SnO$_{2}$ (C222$_{1}$) was studied in DFT-PBE, where its E$_{form}$ equals -1.26 eV per atom. Experimentally, SnO2 (cassiterite, P42/mnm) has a formation enthalpy of -581 kJ/mol (298 K). Within DFT (r2SCAN), TaRuCN (P3m1) is found to have a calculated electronic band gap of 0.00 eV. Within PW91, Ga$_{4}$AlN$_{5}$ (I$\bar{4}$) (remark: doubtful: it includes the strain energy of another functional's geometry) is found to have an E$_{form}$ of -0.60 eV per atom. Within DFT-PBE, Hf$_{5}$ZrN$_{6}$ (P$\bar{6}$2m) (+1.5% [0001] uniaxial strain) is found to have an avg. transverse strain ε$_{T}$ of -0.276 %. Within DFT-PBEsol, HfTi$_{2}$N$_{3}$ (P$\bar{3}$m1) is found to have a DOS near E$_{F}$ (about ±0.2 eV) of 0.362 states/eV per atom. Within PBE+D3(BJ), TiS$_{2}$ (P$\bar{3}$m1) ((0001) in-plane biaxial strain of -3%) (remark: without LO-TO splitting) is found to have an ω$_{max}$(Γ) of 406 cm-1. Within Vashishta (force field), 14H-SiC (P3m1) (+1.5% biaxial strain in the (10-10) plane) is found to have an elastic strain energy of 6.333 meV per atom and a mean in-plane stress σ$_{∥}$ (positive = tensile) of 6.327 GPa. GaAl$_{6}$PAs$_{6}$ (Imm2) (sheared by +4.5% between the [010] and [100] axes) was studied in DFT-PBE, where its electron effective mass equals 0.37 mₑ.